triclinic Cu8S11Se4Sn4TeZn4 (P1)
functional: WC
theoretical highest occupied to lowest unoccupied eigenvalue gap: 0.068 eV

monoclinic hafnium triselenide (P21/m), cadmium-on-selenium substitution (site 2 of 3), 1 in every 24 substituted
functional: HSE06+D3(BJ)
theoretical highest occupied to lowest unoccupied eigenvalue gap: 0.000 eV

stannite-type Cu2HgSe4Sn, rhenium-on-copper substitution, 1 in every 8 substituted
functional: HSE06
theoretical highest occupied to lowest unoccupied eigenvalue gap: 0.000 eV

BiO2 (P-1), Re substituting for Bi (6-fold site), 1 in 12
functional: HSE06
theoretical highest occupied to lowest unoccupied eigenvalue gap: 1.173 eV

rhombohedral carbon (R-3m)
functional: rMS-RPBEl
theoretical highest occupied to lowest unoccupied eigenvalue gap: 0.000 eV

CoITe, neutral tellurium-on-iodine antisite in a sheet, 36-site supercell
functional: r2SCAN
remark: doubtful: the moment doesn't fit the electron count, so bands are partly filled on this k-mesh
theoretical highest occupied to lowest unoccupied eigenvalue gap: 0.000 eV

monoclinic Hg4Se2Te5Zn3 (Cm)
functional: HSE06
theoretical highest occupied to lowest unoccupied eigenvalue gap: 0.065 eV

HfSe6SnZr, platinum-on-zirconium substitution in a sheet, 1 in every 4 substituted
functional: PBEsol
theoretical highest occupied to lowest unoccupied eigenvalue gap: 0.216 eV

monoclinic Cd2Hg2SeTe3 (Pm), silver-on-cadmium substitution (next to 1 Se and 3 Te), 1 in every 8 substituted
functional: PBEsol
theoretical highest occupied to lowest unoccupied eigenvalue gap: 0.000 eV

monoclinic ordered Sn0.125Si0.875 (P2/m), phosphorus-on-silicon substitution (site 5 of 7), 1 in every 28 substituted
functional: vdW-DF-cx
theoretical highest occupied to lowest unoccupied eigenvalue gap: 0.000 eV

α-SnSe (Pnma), Cl substituting for Se, 25% Cl
functional: rev-vdW-DF2
theoretical highest occupied to lowest unoccupied eigenvalue gap: 0.000 eV

monoclinic Mg3Se2Te (Cc), phosphorus-on-selenium substitution (site 1 of 2), 1 in every 16 substituted
functional: SOGGA11-X
theoretical highest occupied to lowest unoccupied eigenvalue gap: 2.755 eV
total magnetization of the cell: 1 Bohr magnetons
largest on-site spin moment: 0.315 Bohr magnetons

Pb3SnSe3Te (Amm2), Ga substituting for Pb (next to 4 Se and 2 Te), 1 in 12
functional: HSE06
theoretical highest occupied to lowest unoccupied eigenvalue gap: 0.000 eV

monoclinic AsTe2 (P21)
functional: rev-vdW-DF2
theoretical highest occupied to lowest unoccupied eigenvalue gap: 0.000 eV

tetragonal CaGeMg (P4/nmm), neutral magnesium vacancy, 48-site supercell
functional: PBEsol
theoretical highest occupied to lowest unoccupied eigenvalue gap: 0.000 eV

tavorite-type FFeLiO4S
functional: HISS
theoretical highest occupied to lowest unoccupied eigenvalue gap: 5.814 eV
largest on-site spin moment: 3.603 Bohr magnetons

In4AlPAs4 (I-4m2), Sn substituting for In (next to 2 As and 2 P), 1 in 12
functional: vdW-DF2
theoretical highest occupied to lowest unoccupied eigenvalue gap: 0.000 eV

zinc-blende HgSe (F-43m), Ta substituting for Hg, 1 in 16
functional: HSE06
remark: doubtful: the moment doesn't fit the electron count, so bands are partly filled on this k-mesh
theoretical highest occupied to lowest unoccupied eigenvalue gap: 0.000 eV
total magnetization of the cell: 2.75 Bohr magnetons
largest on-site spin moment: 1.096 Bohr magnetons

trigonal Al2GaP3 (P3m1), neutral phosphorus vacancy (next to 4 Al), 24-site supercell
functional: HSE06+D3(BJ)
theoretical highest occupied to lowest unoccupied eigenvalue gap: 0.000 eV

monoclinic AuCaScTe3 (P21/m), manganese-on-scandium substitution, 1 in every 4 substituted
functional: BLYP
remark: doubtful: the moment doesn't fit the electron count, so bands are partly filled on this k-mesh
theoretical highest occupied to lowest unoccupied eigenvalue gap: 0.000 eV

monoclinic BiF5Ni (C2/c), iron-on-nickel substitution, 1 in every 4 substituted
functional: HSE06
remark: not the ground state
theoretical highest occupied to lowest unoccupied eigenvalue gap: 3.069 eV
total magnetization of the cell: 10 Bohr magnetons
largest on-site spin moment: 3.574 Bohr magnetons

tetragonal Cu2InS4Tl (I-4)
functional: HSE06
theoretical highest occupied to lowest unoccupied eigenvalue gap: 0.537 eV

triclinic As4HfNi3PdTiZr (P1), neutral arsenic vacancy (7-fold site), 33-site supercell
functional: PBEsol
theoretical highest occupied to lowest unoccupied eigenvalue gap: 0.000 eV

orthorhombic indium monosulfide, palladium-on-indium substitution, 1 in every 16 substituted
functional: v2-sregTM
remark: doubtful
theoretical highest occupied to lowest unoccupied eigenvalue gap: 0.037 eV